Calculated properties

At the r2SCAN on r2SCAN+rVV10 geometries level, a C atom (in a molecule with no bond to the surface; bonded to 3 H and C) of intact adsorbed HexSH on hydroxylated α-Al2O3(0001) surface with 15.3 bridging OH groups per nm² (surface coverage 0.73 nm⁻²) shows an atoms-in-molecules (AIM) charge on C in the ground state of 0.03 e, a C Bader charge (core-hole state, incl. hole charge) of -1.09 e and an adsorbate's uptake of Bader electrons in response to core ionisation (overstates the charge transfer) of 0.06. At the r2SCAN on r2SCAN+rVV10 geometries level, a C atom (in C2H5OSi; bonded to 3 H and C) of the adsorbed product of the step O-H* + (O)2Si(OEt)2* → (O)3Si(OEt)* + EtOH (earlier: Si(OEt)4 binds at O-H and loses OEt as EtOH, then the grafted group loses OEt as EtOH to another O-H) on amorphous SiO2 surface at a coverage of 4.1 OH per nm² (surface coverage 0.69 nm⁻²) (remark: one small patch, and a learned potential made the glass; the surface is metastable, as it has a lower form; the product may have lower forms) shows an atoms-in-molecules (AIM) charge on C in the ground state of -0.01 e, a C Bader charge (core-hole state, incl. hole charge) of -1.08 e and an adsorbate's uptake of Bader electrons in response to core ionisation (overstates the charge transfer) of 0.07.